First-principles data

[r2SCAN] Nb₂Ta₂Hf (space group C2/m, No. 12): density = 12.83 g/cm3, average nearest-neighbor distance = 2.844 Å, unit-cell edge length a = 13.81 Å, lattice constant b = 4.687 Å, lattice parameter c = 2.934 Å, conventional-cell β = 98.04 deg
[r2SCAN] Sn₂CdPbSe₄ (space group P2/m, No. 10): density = 6.766 g/cm3, average nearest-neighbor distance = 2.959 Å, unit-cell edge length a = 7.304 Å, lattice constant b = 4.235 Å, lattice parameter c = 7.347 Å, conventional-cell β = 109.5 deg
[r2SCAN] Ba2CaSnS4 (space group P2/m): density = 4.099 g/cm3, average nearest-neighbor distance = 2.994 Å, unit-cell edge length a = 7.444 Å, lattice constant b = 4.314 Å, lattice parameter c = 7.511 Å, conventional-cell β = 109.4 deg
[r2SCAN] Zn₂AgV (space group P4/mmm, No. 123): density = 8.308 g/cm3, average nearest-neighbor distance = 2.694 Å, unit-cell edge length a = 2.725 Å, lattice parameter c = 7.793 Å, mean bond length between the Zn site and its 12 nearest neighbours = 2.736 Å
[r2SCAN] NaBiTi2O6 (space group Imm2): density = 6.092 g/cm3, average nearest-neighbor distance = 1.981 Å, unit-cell edge length a = 5.508 Å, lattice constant b = 7.552 Å, lattice parameter c = 5.553 Å, mean bond length between the Ti site and its 6 nearest neighbours = 1.971 Å; vs expt.: Na0.5Bi0.5TiO3 (alloy, rhombohedral perovskite, R3c): density 6.01 g/cm³ (ceramic, X-ray density, powder XRD Rietveld)
[r2SCAN] CoSe (space group P63/mmc): density = 7.958 g/cm3, average nearest-neighbor distance = 2.435 Å, unit-cell edge length a = 3.526 Å, lattice parameter c = 5.344 Å, mean bond length between the Co site and its 6 nearest neighbours = 2.435 Å; vs expt.: density 7.647 g/cm³ (B8), a = 3.62 Å (hP4)
[HSE06] CdMg₃O₄ (space group P6̄m2, No. 187): density = 4.172 g/cm3, average nearest-neighbor distance = 2.061 Å, unit-cell edge length a = 3.622 Å, lattice parameter c = 8.733 Å, mean bond length between the Cd site and its 5 nearest neighbours = 2.189 Å
[HSE06] Cd₄S₃Te (space group Pm, No. 6): density = 5.041 g/cm3, average nearest-neighbor distance = 2.580 Å, unit-cell edge length a = 6.978 Å, lattice constant b = 4.284 Å, lattice parameter c = 7.421 Å, conventional-cell β = 90.11 deg
[r2SCAN] Pd₂SO (space group Fmmm, No. 69): density = 7.003 g/cm3, average nearest-neighbor distance = 2.165 Å, unit-cell edge length a = 6.488 Å, lattice constant b = 6.527 Å, lattice parameter c = 11.69 Å, average bond length from O to its 4 closest atoms = 2.143 Å
[r2SCAN] WTi2C3 (space group Amm2): density = 8.200 g/cm3, average nearest-neighbor distance = 2.182 Å, unit-cell edge length a = 2.761 Å, lattice constant b = 2.965 Å, lattice parameter c = 15.62 Å, mean bond length between the Ti site and its 6 nearest neighbours = 2.220 Å
[HSE06] BeZn3Se2STe (space group Cm): density = 4.918 g/cm3, average nearest-neighbor distance = 2.314 Å, unit-cell edge length a = 7.932 Å, lattice constant b = 7.927 Å, lattice parameter c = 5.615 Å, conventional-cell β = 90.54 deg
[r2SCAN] TiCu₂ (space group Cmcm, No. 63): density = 7.415 g/cm3, average nearest-neighbor distance = 2.561 Å, unit-cell edge length a = 7.917 Å, lattice constant b = 4.523 Å, lattice parameter c = 4.376 Å, mean bond length between the Ti site and its 12 nearest neighbours = 2.671 Å
[r2SCAN] Ru₂CaSb₂ (space group I4/mmm, No. 139): density = 7.430 g/cm3, average nearest-neighbor distance = 2.742 Å, unit-cell edge length a = 4.423 Å, lattice parameter c = 11.10 Å, mean bond length between the Ca site and its 16 nearest neighbours = 3.504 Å
[r2SCAN] GaSr₃PO₃ (space group P6₃/mmc, No. 194): density = 3.866 g/cm3, average nearest-neighbor distance = 2.225 Å, unit-cell edge length a = 5.754 Å, lattice parameter c = 12.33 Å, mean bond length between the Ga site and its 3 nearest neighbours = 1.746 Å
[r2SCAN] Hg6S4SeTe (space group P3m1): density = 7.577 g/cm3, average nearest-neighbor distance = 2.596 Å, unit-cell edge length a = 4.292 Å, lattice parameter c = 21.13 Å, mean bond length between the Hg site and its 4 nearest neighbours = 2.637 Å
[r2SCAN] PbGe3O8 (space group P2/m): density = 7.357 g/cm3, average nearest-neighbor distance = 1.911 Å, unit-cell edge length a = 4.516 Å, lattice constant b = 2.989 Å, lattice parameter c = 9.249 Å, conventional-cell β = 90.28 deg